First-principles data

At the PET-MAD-S 1.6 (machine-learned potential) level, Cd_W in tungsten diphosphide (C2/m, No. 12) (1 in 12) shows a substitution energy of 2.91 eV. According to HSE06 hybrid DFT, Cd_Pd in PdIr₂Y₃ (C2/m, No. 12) (1 in 4) has a substitution energy of 1.60 eV.